Compound	Symmetry	Case	Theory	Remark	Result
amorphous GaZnO_x (Ga/Zn = 2/1)	-	Ga atom (bonded to 4 O; 3.69 Å from the defect) at an O vacancy holding one H (charge +1; as H on metal; the missing O was bonded to 3 Ga; nearest metals Ga at 1.8 Å, Ga at 2.0 Å, Ga at 2.3 Å, Ga at 3.3 Å and Zn at 3.4 Å)	DFT-r2SCAN	such values missed their lab check; a learned potential made the glass	C_Q(⁷¹Ga) -10.6 MHz; asymmetry parameter of the nuclear quadrupole interaction 0.54
GaN	P63mc	wurtzite structure, in shear on (10-10) along [0001], other stresses relaxed	DFT-r2SCAN	-	strain along the plane normal under 1.4% shear 0.0 %; strain along the plane normal under 3.5% shear -0.1 %; strain along the plane normal under 7% shear -0.2 %; strain along the plane normal under 10.5% shear -0.5 %; strain along the plane normal under 14% shear -0.8 %; strain along the plane normal under 17.5% shear -1.3 %
monoclinic HZO	No. 7	nearest-neighbor C_O–H_i pair, an ordered alloy, in its lowest form at each charge	DD-r2SCAN	not checked against measurements	lowest eigenvalue of the elastic dipole tensor in charge state -1, with the Fermi level at the VBM (positive for lattice expansion) 6.4 eV; intermediate principal component of the defect elastic dipole in charge state -1, Fermi energy at the valence-band maximum, positive for a defect that expands the host 10.9 eV; maximum eigenvalue of the elastic dipole tensor Pij for q = -1 and EF = E_VBM (positive = expansive) 14.3 eV
gaseous CHF2CH2⁺	-	singlet, rearranged, cation of: 2,2-difluoroethyl radical	ωB97X-D3(BJ)	-	Hirshfeld charge on each F atom 0.11 e
polar orthorhombic (Pca21) ZrO2 with In on 6.25% of the cation sites and Ta on 6.25% of the cation sites	-	stress-free, one quasi-random Zr28In2Ta2O64 cell, lowest unconstrained path found for polarization reversal in 32 formula units	HSE06 on r2SCAN+rVV10 geometries	-	calculated bandgap (at the transition state) 5.48 eV
reaction Mo(N(CH3)2)2* → Mo(CH3NCH2)(N(CH3)2)* + H* on Si-terminated hexagonal MoSi2(10-11)	-	-	harmonic transition-state theory on RPBE//rev-vdW-DF2	the barrier may be too low, as DFT didn't follow the whole path	log₁₀ of the forward rate constant kf (s⁻¹) at 200 °C 6.2; log₁₀ of the forward rate constant kf (s⁻¹) at 300 °C 7.4; log₁₀ of the forward rate constant kf (s⁻¹) at 400 °C 8.3; log10 of the backward rate constant in site⁻¹ s⁻¹ at 300 °C and unit coverages 5.3
gaseous PtOCl2	-	name: dichlorooxoplatinum	binary-encounter-Bethe (BEB) theory on Hartree-Fock orbitals with an ωB97M-V threshold	not checked against measurements; its ionization threshold is unsure; Hartree-Fock's electronic state may differ from DFT's; a ground state's spin is unsure	Maxwellian EII rate coefficient at kT_e = 2 eV 1.4e-16 m³/s; Maxwellian EII rate coefficient at kT_e = 3 eV 1.5e-15 m³/s; Maxwellian EII rate coefficient at kT_e = 5 eV 1.2e-14 m³/s; Maxwellian EII rate coefficient at kT_e = 10 eV 7.1e-14 m³/s
wurtzite aluminum nitride	-	point defect Mg_Al, charge 0, spin 1/2, about C3v symmetry, nucleus: N with 3 Al at 1.84 to 1.88 Å and 1 Mg at 1.99 Å, 3.33 Å from the atom with the most spin, mean of 3 alike	r2SCAN on HSE06 geometries	in a test radical the isotropic part was over 25% off the all-electron value	isotropic hyperfine parameter A_iso of ¹⁴N 2.37 MHz; axial part b of the ¹⁴N hyperfine interaction (A∥ = a_iso + 2b) 2.47 MHz
α-quartz silica	-	nearest-neighbor F_O–V_Si pair, in its lowest form at each charge	DFT-r2SCAN	depends on the cell's size; not checked against measurements	pressure coefficient of the (0/-1) transition level relative to the valence band maximum 1 meV/GPa; pressure coefficient of EC − ε(0/-1) 92 meV/GPa
monoclinic HfO2 (P21/c) with 3.12% of its metal sites occupied by Sn and 3.12% of its O sites empty, the vacancies being uncompensated	-	stress-free, one quasi-random Hf31SnO62 cell	DFT-PBEsol	not checked against measurements	shortest pseudocubic lattice parameter 5.095 Å; intermediate pseudocubic lattice parameter 5.160 Å; longest edge of the pseudocubic cell 5.289 Å
CH2C* → CH2* + C* on Si-terminated NiSi2(111)	-	-	harmonic transition-state theory on r2SCAN+rVV10//rev-vdW-DF2	the same calculation in rev-vdW-DF2 missed its lab check on barriers; the surface itself rearranges; a much lower path may exist	log₁₀ of the forward rate constant kf (s⁻¹) at 200 °C -14.5; log₁₀ of the forward rate constant kf (s⁻¹) at 300 °C -9.6; log₁₀ of the forward rate constant kf (s⁻¹) at 400 °C -6.2; log10 of the backward rate constant in site⁻¹ s⁻¹ at 300 °C and unit coverages 4.6
SiH3SiHSiH3* fragmentation step giving SiH3SiH* + SiH3* on a NiSi(111) slab with an Ni/Si mixed termination	-	-	r2SCAN+rVV10//rev-vdW-DF2	not checked against measurements	reaction energy with each species adsorbed separately -0.66 eV
wurtzite CoO(0001) with 5.7 bridging OH per nm² (a model of cobalt's native oxide)	-	reaction O-H* + Ru(dmbd)(CO)3 → O-Ru(CO)3(dmbd·H)* (Ru(dmbd)(CO)3 = tricarbonyl(2,3-dimethylbutadiene)ruthenium), 1.40 nm² cell, gas at 10 Pa	transition-state theory on rev-vdW-DF2//r2SCAN+rVV10	this method missed its lab check on sticking probabilities; a lower path may exist; the product can fall back, so it assumes a further step that takes 1 s; this method nearly closes the oxide's gap; with estimated vibrations	log10 of the net turnover frequency in s⁻¹ at 150 °C, neglecting competing reactions -15.3; log10 of the net turnover frequency in s⁻¹ at 250 °C, neglecting competing reactions -12.8; log10 of the net turnover frequency in s⁻¹ at 350 °C, neglecting competing reactions -11.7; log10 of the net turnover frequency in s⁻¹ at 450 °C, neglecting competing reactions -12.0
wurtzite GaN with B on 8.33% of the cation sites	-	(0001) film at -1% biaxial strain, one quasi-random Ga44B4N48 cell	DFT-r2SCAN	not checked against measurements	kt^2 0.3 %
silicon-I	-	nearest-neighbor S_Si–Ni_i pair, net spin 1 μB at charge +1 and 0 μB at charge 0, in a metastable form at charge +1	DD-r2SCAN	it has rearranged away from the named sites; from an extrapolated curve; such barriers missed their lab check, and real ones can be far lower	Eb,p (classical, CC diagram, q = 0 before capture) 0.18 eV
gaseous W(O)Me	-	name: methyloxotungsten	ωB97M-V without VV10//ωB97X-D3(BJ)	not checked against measurements	mean static electronic polarisability 9.52 Å^3